DFT results

When ordered KCd0.5Zn0.5F3 (Fm-3m) is calculated with HSE, the calculated Eg^dir is 5.565 eV.